Calculated properties

At the LDA level, ordered Mg$_{0.5}$Zn$_{0.5}$O in P3m1 shows an E − E(Cmmm, form 1) of -34.29 meV per atom.